Simulation summary

the study of a defect (r²SCAN, against HSE06's band edges) predicts that interstitial H in Ca5Ga6O14 (space group Cmc21) has a defect formation energy E_f (E_F at midgap, most favorable chemical potentials) of -0.05 eV.